Simulation summary

Ta5N6 (P63/mcm), r2SCAN structure; r2SCAN meta-GGA; Sharvin conductance per unit area through the (0001) plane: 0.488 ×10¹⁵ S/m²; Sharvin conductance per unit area through the (10-10) plane: 0.365 ×10¹⁵ S/m²; Sharvin conductance per unit area through the (11-20) plane: 0.363 ×10¹⁵ S/m²; Sharvin conductance per unit area through the (10-11) plane: 0.403 ×10¹⁵ S/m²
atomic H adsorbed on Rh(111) precovered with 2.5 (Cp) per nm², 1.57 nm² cell; r2SCAN+rVV10//rev-vdW-DF2 (remark: the same calculation in rev-vdW-DF2 missed its lab check on clean surfaces; the slab's lower magnetic state isn't used); formation energy relative to H₂(g): -0.57 eV
isolated La atom dissolved in sp²-bonded a-BN, mean over cells' lowest sites; PBEsol on r2SCAN geometries (remark: not checked against measurements; the glass is a bond-switching model; a charge between them is left out, as it didn't stay on the guest); ε(3+/1+) − E_v: 0.05 eV
Si-Ge bond oxidation in an aqueous medium with H₂O₂ as the oxidizing agent (SiGe represented by a SiF₃-GeH₃ cluster), 3 further explicit waters, etchant at 1 mol/L, multistep oxidation; r2SCAN-D4/SMD//B3LYP-D4 (remark: this method missed its lab check; the change with temperature is unreliable; ωB97M-V's barriers for Ge and SiGe are far above those from measured etch rates); common logarithm of the transition-state theory (TST) rate per bond per second in 1 molar etchant at 80 °C: 7.7
germanium vacancy close to the interface between SiO₂ and Si₀.₇₅Ge₀.₂₅(001) strained to the Si lattice constant, 7.7 Å into the Si0.75Ge0.25 from interface 1, at a site bonded to 1 Ge + 3 Si; HSE06 hybrid DFT (remark: one site in one model; not converged with the cell's size; this method missed its lab check; includes rebonding); defect level above the Si₀.₇₅Ge₀.₂₅ VBM for a change of charge from -1 to -2 with atoms frozen in the initial-state geometry: 0.98 eV; relaxation energy after the vertical transition from charge -1 to -2: 0.33 eV; defect level above the Si₀.₇₅Ge₀.₂₅ VBM for a change of charge from -2 to -1 with atoms frozen in the initial-state geometry: 0.46 eV; relaxation energy after the vertical transition from charge -2 to -1: 0.18 eV; ΔQ = (Σ m_i ΔR_i²)^½ between charge states -1 and -2: 3.5 amu^½ Å
underdense amorphous InGaZnO₄ of density 4.75 g/cm³, O atom (bonded to 2 In and 1 Ga; to 3 In and 1 Ga without the defect; 3.04 Å from the defect) at an O vacancy (charge 0; the missing O was bonded to 2 In, 1 Ga and 1 Zn; nearest metals Ga at 2.0 Å, Zn at 2.5 Å, In at 2.6 Å, In at 2.9 Å and Zn at 3.3 Å); HSE06 on r2SCAN geometries (remark: such values missed their lab check; a learned potential made the glass); oxygen-17 quadrupolar coupling C_Q: 5.69 MHz
Cu_2/Si(100)-(2×1) with each dimer capped by one NH₂ and one H, all NH₂ groups lying along one side of the row, unreacted with the surface; HSE06+D3(BJ)//r2SCAN+rVV10 (remark: the same calculation in r2SCAN+rVV10 missed its lab check; may include a change of the surface itself; an atom lies within the surface; a much lower form may have been missed; rests on an intact structure that is metastable against reacting with the surface; the heaped form may be barely stable, or a saddle); energy of the heaped or upright form less the flat-lying form: 1.17 eV
sublimation 1/2 Al2(C6H9F3NO)2(Me)4(s) → AlC8F3H15NO(g) (C6H9F3NO has SMILES CC(C)(C)N=C([O-])C(F)(F)F), molecular crystal, space group P21/c, 2 formula units per primitive cell, an ordered model of a disordered crystal; r2SCAN-D4//rev-vdW-DF2 (remark: the same calculation in rev-vdW-DF2 missed its lab check on differences between like compounds); electronic sublimation energy (no vibrational corrections): 90.4 kJ mol⁻¹; ΔH_sub(298 K) estimated as ΔE_static − 2RT: 85.5 kJ mol⁻¹
a free-standing (010) film of 6 cation layers cut from monoclinic (P21/c) Hf0.5Zr0.5O2, Hf and Zr in alternate planes, with 2 × (O replaced by 2 F) on each face per 27 Å² cell; r2SCAN+rVV10 (remark: not checked against measurements); interlayer spacing between cation layers 1 and 2 (numbered from the surface, averaged over both faces): 2.623 Å; interlayer spacing between cation layers 2 and 3 (numbered from the surface, averaged over both faces): 2.607 Å; interlayer spacing between cation layers 3 and 4 (numbered from the surface, averaged over both faces): 2.606 Å
O vacancy in the vicinity of the a-InGa₃Zn₂O₈/a-HfO₂ interface, 0.7 Å into the amorphous InGa3Zn2O8 from interface 1, total charge 0, reaction: the O vacancy + H2 → 2 H on its cations; RPBE (remark: one path at one site in one model; an end point may not be fully relaxed; more than one step, with one saddle converged; not checked against measurements); apparent activation energy relative to the separated neutral site and gas-phase H₂: 2.13 eV
m-phase Hf₀.₂₅Zr₀.₇₅O₂ (P21/c) with a cerium content of 3.12% of all cations, stress-free, one quasi-random Zr24Hf7CeO64 cell; r2SCAN+rVV10 (remark: not checked against measurements); relative energy (polar Pca2_1 phase = 0): -29.8 meV per formula unit
beta-Ga₂O₃, (C_O–F_O) defect complex, in its lowest form at each charge; DD-r2SCAN (remark: not checked against measurements); algebraically smallest eigenvalue of P_ij, the elastic dipole tensor, in the -1 charge state with E_F at the valence-band edge (positive if the crystal expands): 11.5 eV; middle eigenvalue of the elastic dipole tensor, charge state -1, E_F at the valence band maximum (positive for lattice expansion): 15.6 eV; largest eigenvalue of the defect force-dipole tensor at charge -1, with the Fermi level at the valence band edge (positive when the defect expands the lattice): 16.3 eV
ferroelectric orthorhombic HfO₂, (Hᵢ–Hᵢ) defect complex, charge 0, C1 symmetry, local vibrational mode: the highest of 4, mainly a stretch of H-H; RPBE at r2SCAN's lattice; harmonic frequency: 4132 cm-1
the aqueous conversion of [Zn(C8H4O4)(H2O)5] (octahedral, singlet, ligand bound by 1 carboxyl O) to [Zn(C8H4O4)(H2O)3] (trigonal bipyramidal, singlet, ligand bound by 2 carboxyl O), balanced by liquid water; ligand, in any protonation state: phthalate; ωB97M-V/SMD//B3LYP-D4 with no outer waters (remark: not checked against measurements); standard Gibbs free energy change at 25 °C: 2.0 kJ mol⁻¹
gas-phase reaction B(tBu)3 → B(tBu)2 + tBu; a collision-limit estimate on PBE0-D3(BJ) (remark: not checked against measurements); upper limit of log10 k∞ (k∞ in s⁻¹) at 200 °C: -9.3; upper limit of log10 k∞ (k∞ in s⁻¹) at 300 °C: -3.8; upper limit of log10 k∞ (k∞ in s⁻¹) at 400 °C: 0.0
GaAs, (N_As–v_As) defect complex, charge -1; r2SCAN meta-GGA (remark: such values missed their lab check; one k-point can split like atoms by about 0.3 eV); initial-state As 3d core-level shift (CLS) in binding energy vs. pristine bulk, mean over 2 atoms 5.1 Å from the defect centre: -0.17 eV; initial-state chemical shift of the arsenic 3d binding energy for one atom 5.3 Å from the centre of the defect, referenced to the perfect lattice: -0.34 eV; initial-state chemical shift of the arsenic 3d binding energy for one atom 5.9 Å from the centre of the defect, referenced to the perfect lattice: -0.17 eV; initial-state chemical shift of the arsenic 3d binding energy for one atom 6.1 Å from the centre of the defect, referenced to the perfect lattice: -0.31 eV